We ran PET-OMAD-S (machine-learned potential) on Ca2Zn2SiGe (space group P-6m2) and found that its lowest zone-centre optic mode frequency (negative when imaginary) is 58.93 cm-1.
When Ti5WZn2 (space group I4/mmm) is calculated with PET-OMat-S (machine-learned potential), the lowest zone-centre optic mode frequency (negative when imaginary) is 80.75 cm-1.